Simulation summary

Crystal; Space group; Case; Method; Remark; Result
HZO (HfZrO4); Pc; N substitutional on O, on the O sublattice with 1 Hf and 2 Zr neighbours, average bond length 2.11 Å, total magnetization 0 μB for q = +3 and 1 μB for q = +2, in a metastable structure at q = +2; DD-r2SCAN + one-dimensional multiphonon theory with HSE06 coupling; "it has rearranged away from the named sites; a lower electronic state was found; the carrier changes its orbital on the way; one vibration describes it poorly; the host also self-traps holes; such values missed their lab check badly, and real capture can be far faster"; hole-capture cross section of the +2 charge state at 300 K, direct multiphonon process 3.1e-19 cm²
bare hexagonal La2O3(0001); -; "F atom (in F5Mo; bonded to Mo; one of 2 alike) of reacted MoF6 (split into F5MoO (with O from the slab, on La) and F (on La)), coverage 0.83 per nm²"; PBEsol ΔSCF on r2SCAN+rVV10 geometries; "not checked against measurements; other products may be lower; a little less sure, as it converged slowly"; ΔBE(F 1s) vs. F bonded to Mo in MoF6(g) -2.79 eV
zinc-blende InP; F-43m; In on P's site, charge -1, spin 1/2, about Cs symmetry, nucleus: In with 3 P at 2.58 Å and 1 In at 2.63 Å, 2.63 Å from the atom with the most spin; HSE; the isotropic part lacks core polarization; "principal ¹¹⁵In hyperfine coupling constant of smallest magnitude -122 MHz; principal ¹¹⁵In hyperfine coupling constant of intermediate magnitude -123 MHz; ¹¹⁵In hyperfine A-tensor eigenvalue with the largest absolute value -126 MHz"
atomic N adsorbed on GaN(0001), with H on three in four of the top Ga atoms; -; at an adsorbate coverage of 0.95 per square nanometre; rev-vdW-DF2//r2SCAN+rVV10; "not checked against measurements; the slab has an unscreened polarization field; at best metastable, as a reacted form is lower in r2SCAN+rVV10; a bond of the surface opens"; "energy of adsorption, negative when adsorption is favorable -1.70 eV; E_ads (vs. ½ N2) 3.46 eV"
single Ag atom inserted into an organosilicate glass network (SiCOH) with a 2:3 ratio of methyl groups to Si atoms; -; Fermi energy at midgap; PBEsol on r2SCAN geometries; "not checked against measurements; the glass is a bond-switching model"; lowest-energy charge state 1 e
Na substituting for W in amorphous Ni55W45; -; mean across local environments, one per site; r²SCAN; a learned potential made the glass; "Na Bader charge 0.74 e; Bader atomic volume of Na 6.8 Å³; local magnetic moment of Na 0 μB; distance from Na to its nearest neighbor 2.57 Å"
wurtzite aluminum nitride; P63mc; N self-interstitial neighboring a Sc substitutional on Al, charge 0, spin 1/2, about Cs symmetry, nucleus: Sc with 6 N at 2.03 to 2.78 Å, part of the defect, 2.08 Å from the atom with the most spin; PBEsol on HSE06 geometries; -; Voronoi spin population of the atom -0.009 electrons
inward diffusion of N at the Ir(100) surface; -; 1.7 N atoms/nm², from its most stable site up to 2.15 Å deep to that 2.15 to 4.3 Å deep; RPBE on rescaled rev-vdW-DF2 geometries; "not checked against measurements; the real surface reconstructs, unlike this one; the saddle leads to a state with a displaced host atom; not the effective barrier, as the route passes a lower minimum that would trap the atom"; transition-state energy relative to the initial state, excluding zero-point energy 2.19 eV